Calculated properties

Formula; Symmetry; System; Theory; Remark; Result
amorphous HfO₂ sandwiched between Ti₃AlC(001) electrodes; -; "O atom (bonded to 3 Hf at 2.04 to 2.19 Å and 1 Ti at 2.08 Å; 2.1 Å into the amorphous HfO2 from the electrode's outer plane) in a stack"; r2SCAN ΔSCF; "atoms' shifts narrowly missed their lab check; one small model of the interface; the stack's own moments are left out; the shift's zero is unsure by a few tenths of an eV"; core-level shift (CLS) of O 1s from its mean binding energy in amorphous HfO₂ between 3 and 5.5 Å from the metal 0.10 eV
a-InGaZnO (In:Ga:Zn = 4:2:3); -; O atom (of those within 4 Å) whose 1s level changes most at interstitial H (charge -1); LAK ΔSCF on r2SCAN geometries; "not checked against measurements; a learned potential made the glass; without the cell's charged background, about 0.2 eV higher per unit of positive charge; some sites include a lasting rearrangement of the glass; most sites probably have a lower form"; "mean shift in O 1s core-electron binding energy (ΔCEBE) across 23 sites, measured from the oxygen average in the defect-free film -0.32 eV; shift in O 1s core-electron binding energy (ΔCEBE) from the O average of the film without defects, minimum of 23 sites -0.94 eV; O 1s chemical shift with respect to the average O 1s binding energy in the defect-free film, highest of 23 sites 0.61 eV"
4H-SiC slab with SiO₂-covered polar surfaces; -; "O atom (bonded to 2 Si at 1.60 to 1.62 Å with an angle of 166°; 0.9 Å into the amorphous SiO2 from the interface at the Si face (0001) of 4H-SiC) in a stack"; HSE06 ΔSCF; "atoms' shifts narrowly missed their lab check; one small model of the interface"; O 1s core-electron binding energy shift (ΔCEBE), with the a-SiO₂ interior average set to zero -0.59 eV
a-Y₂O₃/a-SiO₂ stack; -; "O atom (bonded to 2 Si at 1.60 Å with an angle of 138°; 6.1 Å into the amorphous SiO2 from the interface) in a stack"; HSE06 ΔSCF; "atoms' shifts narrowly missed their lab check; one small model of the interface; includes this model's interface dipole"; O 1s core-electron binding energy shift (ΔCEBE), with the a-Y₂O₃ interior average set to zero 3.68 eV
a-InZnO (In:Zn = 1:3); -; "O atom (neighbours Zn at 1.88 Å (which has 3 O), Zn at 2.05 Å (4 O), Zn at 2.06 Å (4 O), In at 2.19 Å (6 O); 3.36 Å from the defect) at an O vacancy holding one H (charge +1; as H on metal; the missing O was bonded to 1 In and 3 Zn; nearest metals Zn at 1.9 Å, Zn at 1.9 Å, Zn at 2.5 Å, In at 2.7 Å and In at 3.3 Å)"; HSE06 ΔSCF on r2SCAN geometries; "not checked against measurements; a learned potential made the glass; the structure isn't a minimum in HSE06; without the cell's charged background, about 0.2 eV higher per unit of positive charge"; O 1s core-level binding energy shift relative to the O average in the defect-free film 0.59 eV
zinc-blende aluminum arsenide; -; substitutional oxygen on the arsenic site (O_As), charge -1, atom: O with 3 Al at 1.84 to 1.98 Å, part of the defect; HSE06 ΔSCF on r2SCAN geometries; such values missed their lab check; O 1s core-level binding energy shift relative to substitutional O on the As site in charge state +1 -1.31 eV
Al₂O₃/Al₀.₂₅Ga₀.₇₅N(0001) interface; -; "O atom (bonded to 4 Al at 1.85 to 1.97 Å; 2.2 Å from the defect's centre; 2.6 Å into the amorphous Al2O3 from the interface at the Ga face (0001) of Al0.25Ga0.75N) at an O vacancy (charge 0; 0.8 Å into the amorphous Al2O3 from the interface at the Ga face (0001) of Al0.25Ga0.75N) in a stack"; r2SCAN ΔSCF on HSE06 geometries; "atoms' shifts narrowly missed their lab check; one small model of the interface; the glass has partly ordered"; O 1s chemical shift relative to the same atom in the absence of the defect 0.32 eV
amorphous-phase InGaZnO₄; -; "O atom (neighbours Ga at 1.87 Å (which has 4 O), In at 2.07 Å (5 O), In at 2.13 Å (4 O); 3.26 Å from the defect) at an O vacancy (charge 0; the missing O was bonded to 2 In and 1 Ga; nearest metals In at 1.9 Å, In at 1.9 Å, Ga at 3.0 Å, In at 3.1 Å and Ga at 3.5 Å)"; LAK ΔSCF on r2SCAN geometries; "not checked against measurements; a learned potential made the glass"; O 1s core-level binding energy shift relative to the O average in the defect-free film -0.46 eV
(101)-oriented α-cristobalite SiO₂ with a single-silanol surface concentration of 4.9 × 10¹⁴ cm⁻²; -; "O atom (in C5H13O2Si; bonded to C and Si; accepting an H bond from O; one of 2 alike) of the adsorbed product of the step O-H* + Si(nPr)(OMe)3 → O-Si(nPr)(OMe)2* + MeOH, surface coverage 0.61 nm⁻²"; PBEsol ΔSCF on r2SCAN+rVV10 geometries; "not checked against measurements; the product may have lower forms"; core-level O 1s binding-energy shift (relative to O bonded to C and Si in gaseous Si(nPr)(OMe)3) 0.45 eV
monoclinic hafnium oxide; No. 14; substitutional palladium on the hafnium site (Pd_Hf), charge 0, atom: O with 3 Hf at 2.06 to 2.11 Å, 2.8 Å from the defect; HSE06 ΔSCF on r2SCAN geometries; such values missed their lab check; "O 1s core-level shift relative to the same site in the perfect crystal -0.75 eV; O 1s core-level binding energy shift relative to the average over O sites in the perfect crystal -0.49 eV"
bare Cu(111); -; O atom (bonded to Mo, and to 2 Cu of the surface) of intact adsorbed MoO2Cl2, coverage 1.14 per nm²; r2SCAN ΔSCF on r2SCAN+rVV10 geometries; "not checked against measurements; partly dissociated, with a bond stretched by over 18%; at best metastable, as a reacted form is lower"; "O 1s binding energy plus the adsorbate-free surface's work function minus the 1s binding energy of O bonded to Mo in gaseous MoO₂Cl₂ -3.36 eV; O 1s initial-state shift vs. Mo-bound O in MoO₂Cl₂(g), adsorbate-free surface work function added -0.18 eV; core-hole screening part of the O 1s CLS relative to O bonded to Mo in an isolated MoO₂Cl₂ molecule, with the pre-adsorption surface work function added to the binding energy -3.18 eV"
a-InGaO (In:Ga = 2:1); -; "O atom (of a hydroxyl; neighbours Ga at 1.98 Å (which has 5 O), Ga at 2.10 Å (5 O), In at 2.14 Å (6 O); H at 1.005 Å; 1.01 Å from the defect) at interstitial H (charge +1; as a hydroxyl; nearest metals Ga at 2.5 Å, Ga at 2.6 Å, In at 2.7 Å, In at 2.8 Å and In at 2.9 Å)"; r2SCAN ΔSCF; "a learned potential made the glass; without the cell's charged background, about 0.2 eV higher per unit of positive charge"; O 1s core-level binding energy shift relative to the O average in the defect-free film 1.52 eV
HfZrO4; Pc; Zn on Hf's site, polar orthorhombic phase, Hf and Zr in alternate (001) planes, charge -2, atom: O with 1 Zn at 2.10 Å, 2 Zr at 2.13 to 2.22 Å and 1 Hf at 2.21 Å, 2.1 Å from the defect; PBEsol ΔSCF on r2SCAN geometries; such values missed their lab check; "O 1s core-level shift relative to the same site in the perfect crystal -0.63 eV; O 1s core-level binding energy shift relative to the average over O sites in the perfect crystal -0.41 eV"
amorphous In-Ga-Zn oxide (In:Ga:Zn = 5:1:6); -; "O atom (neighbours Zn at 2.00 Å (which has 4 O), In at 2.08 Å (5 O), Zn at 2.10 Å (4 O), In at 2.13 Å (6 O); 3.52 Å from the defect) at interstitial H (charge -1; as H on metal; nearest metals Zn at 1.7 Å, In at 2.0 Å, In at 2.6 Å, Zn at 3.0 Å and Ga at 3.1 Å)"; LAK ΔSCF on r2SCAN geometries; "not checked against measurements; a learned potential made the glass; usually not the lowest form at this charge; without the cell's charged background, about 0.2 eV higher per unit of positive charge"; O 1s core-level binding energy shift relative to the O average in the defect-free film 0.25 eV
rock-salt magnesium oxide; -; substitutional phosphorus on the oxygen site (P_O), charge -1, atom: O with 6 Mg at 2.04 to 2.19 Å, 3.1 Å from the defect; HSE06 ΔSCF on r2SCAN geometries; such values missed their lab check; ΔBE(O 1s) vs. defect-free bulk -0.70 eV
bare (110)-oriented molybdenum surface; -; O atom (bonded to H and C, and to 2 Mo of the surface) of intact adsorbed EtOH, surface coverage 0.89 nm⁻²; PBEsol ΔSCF on r2SCAN+rVV10 geometries; not checked against measurements; core-level O 1s binding-energy shift (relative to O bonded to H and C in gaseous EtOH, after adding the adsorbate-free surface's work function) -0.27 eV